Simulation summary

gas-phase dissociation TeH(NiPr2)⁻ (in loosely held pieces) → TeH + NiPr2⁻ by ωB97M-V//ωB97X-D3(BJ) (remark: not checked against measurements) → dissociation energy (T = 0 K) 1.64 eV
gaseous Mo(CH3S)Cl3 by ωB97M-V//ωB97X-D3(BJ) (remark: the singlet is spin-contaminated, so the true gap may be twice this) → ES − ET 25.0 kJ/mol
rutile TiO2 with 1 Ti replaced by Mg and 1 oxygen vacancy in a supercell of 8 formula units, lowest arrangement found, (110) film clamped to the lattice of RuO2, space group P1 by DFT-LDA (remark: not checked against measurements; for one orientation of the dopants; the film keeps a shear from its dopants' order) → εin-plane imposed through the basal lattice constant (tensile strain positive) -2.95 %, in-plane lattice-mismatch strain via c (negative if compressive) 4.24 %
a-HfO2-coated a-In2O3, O atom (bonded to 3 In at 2.04 to 2.30 Å; 3.7 Å from the defect's centre; 4.1 Å into the amorphous In2O3 from the interface) at an O vacancy with 2 N in place of 2 O beside it (charge +3; spin moment 1 μB; 1.0 Å into the amorphous In2O3 from the interface) in a stack by r2SCAN ΔSCF on HSE06 geometries (remark: atoms' shifts narrowly missed their lab check; one small model of the interface; the mean of any spin-split line; includes a wider rearrangement of the stack; an unsure alignment; atoms move off their sites; the defect has rebonded away from its first site) → ΔEB(O 1s) referenced to the average line position inside the a-In2O3 layer without the defect 0.22 eV
F-terminated α-Al2O3(0001) (10.2 F/nm²), reaction Al(NH2)* + 2 F* → Al vacancy + AlF2(NH2)(g) at a top Al atom (originally bonded to 3 F and 3 O), in a rebuilt form of the surface, 1.37 nm² cell by r2SCAN+rVV10 (remark: not checked against measurements; the surface has many rebuilt forms, and lower ones may exist) → E_des of the etch product 5.62 eV
2H-aluminium nitride, hafnium at the aluminum position adjacent to a nitrogen monovacancy (Hf_Al–V_N), net spin 1 μB at charge +1 and 2 μB at charge 0 by DD-r2SCAN (remark: such values missed their lab check) → Franck–Condon energy EFC in final charge state +1, from the ground-state geometry of initial charge state 0 0.77 eV, Huang–Rhys S of the final charge state +1 after a vertical transition at the geometry of charge state 0 14, effective harmonic phonon energy of the q = +1 potential energy curve in the +1/0 configuration coordinate diagram 46 meV, Franck–Condon energy EFC in final charge state 0, from the ground-state geometry of initial charge state +1 0.77 eV, Huang–Rhys S of the final charge state 0 after a vertical transition at the geometry of charge state +1 14, effective harmonic phonon energy of the q = 0 potential energy curve in the +1/0 configuration coordinate diagram 46 meV
4H-carborundum, magnesium at the silicon position adjacent to a carbon interstitial (Mg_Si–C_i), on the quasi-cubic site of Si, net spin 1 μB at charge +1 and 0 μB at charge 0, in a metastable form at charge +1 by DD-r2SCAN (remark: from an extrapolated curve; such barriers missed their lab check, and real ones can be far lower) → classical hole capture barrier at charge 0 from the configuration coordinate diagram 0.01 eV
hexagonal gallium mononitride, oxygen at the nitrogen position adjacent to sulfur at the nitrogen position (O_N–S_N), net spin 1 μB at charge +1 and 0 μB at charge 0 by DD-r2SCAN + one-dimensional multiphonon theory with HSE06 coupling (remark: one charge is never the lowest (negative U); the pair isn't bound at some charges; one vibration describes it poorly; other routes probably dominate; near or past the s-wave limit, so it only shows fast capture; such values missed their lab check badly, and real capture can be far faster) → direct non-radiative multiphonon capture cross-section for electrons at room temperature, defect initially in charge state +1 1.7e-13 cm²
hexagonal germanium(IV) oxide, yttrium at the germanium position adjacent to yttrium at the germanium position (Y_Ge–Y_Ge), charge -1, spin 1/2, about C1 symmetry, nucleus: Ge with 4 O at 1.73 to 1.77 Å, 2.81 Å from the atom with the most spin by PBEsol on HSE06 geometries (remark: this charge is never the stable one) → e²qQ/h of ⁷³Ge -24.0 MHz, N↑ − N↓ in the atom's Voronoi cell -0.002 electrons
hydrogenated amorphous carbon (a-C:H) with 36% H (modelled as C96H54), reaction C-C + HBr → C-Br + H-C of one molecule with one C-C bond, at one 1.58 Å bond picked for a low transition state, with the attacked C bonded to 1 H and 2 C, and the leaving C to 4 C at angles of 91°, 113° and 133° to the bond, in the product by r2SCAN+rVV10 (remark: the glass is a bond-switching model; the search may have missed a lower form) → Bader atomic charge Q of the attacked carbon centre -0.28 e, net Bader charge on the departing C 0.01 e, net atomic charge of the molecule's Br from Bader analysis -0.16 e, QTAIM charge of the transferred H atom 0.00 e
amorphous 2:1:2 indium-gallium-zinc oxide, In atom (bonded to 4 O; 3.58 Å from the defect) at an O vacancy with one H 2.2 Å away (charge -1; as H on metal; the missing O was bonded to 2 In and 1 Zn; the metals nearest to the vacant site are Zn at 1.7 Å, In at 2.0 Å, In at 2.4 Å, Zn at 2.9 Å and Ga at 3.5 Å) by LAK on r2SCAN geometries (remark: such values missed their lab check, which had only other elements; a learned potential made the glass; metals trap two of the electrons, and in HSE06 such forms are almost never as stable as charge +1) → C_Q (e²qQ/h) of ¹¹⁵In 315 MHz
NF3 on 1 ML Cl-capped Si(111) (one Cl atop each top Si), coverage 0.87 per nm², intact by rev-vdW-DF2//r2SCAN+rVV10 (remark: not checked against measurements) → binding energy to the surface (negative if bound) -0.11 eV